Calculated properties

two-step (AB) thermal ALD of W on single-crystal W(110), A = WCl₅, B = HCOOH, doses: 10 Pa for 2 s then 100 Pa for 10 s, with 5 s purges
functional: a mean-field microkinetic model on optB88-vdW//rev-vdW-DF2 (worse than guessing on published processes)
remark: this model missed its lab check; saturation is unsure, as dense layers rebuild the surface; no growth of W, with solid WCl3 favoured; that may be false, as this functional puts deposition too far uphill
net areal density of W atoms added per cycle at 200 °C: 0.00 atoms/nm²
net areal density of W atoms added per cycle at 300 °C: 0.00 atoms/nm²